{"formula": "CaFeOTe", "sg": "P21/m", "case": "on the lattice of CaFeOSe", "xc": "TASK", "maximum local spin moment [μ_B]": 3.523}
{"formula": "NbW3", "sg": "P4/mmm", "xc": "HSE06 hybrid DFT", "min. optical phonon freq. at Γ (imag. as negative) [1/cm]": 156.2}
{"formula": "PbHg3Te4", "sg": "P-43m", "xc": "WC", "E_form [eV atom⁻¹]": -0.07}
{"formula": "InGaSe2", "sg": "P3m1", "case": "under 2 GPa", "xc": "DD-PBE0", "calculated E_g (direct) [eV]": 1.189}